At the r²SCAN level, LaMg$_{2}$Si$_{2}$ (space group I4/mmm, tetragonal) shows a phonon-limited basal-plane resistivity at 300 K of 43.98 micro-ohm cm, a c-axis electron-phonon resistivity at 300 K of 11.04 micro-ohm cm, an electron-phonon coupling constant λ of 0.428 and a mean free path of electrons at 300 K of 7.094 nm.